DFT results

Q: What does rev-vdW-DF2 give for Cl adatom on the Rh(111) surface with an initial O areal density of 9.9 nm⁻² (lateral cell area: 1.01 nm²) (remark: the layer rearranges into a higher form than its reference, and a lower one may exist; the search may have missed a lower arrangement of the layer)?
A: The shortest Cl–Rh bond length between adsorbate and surface is 2.27 angstrom.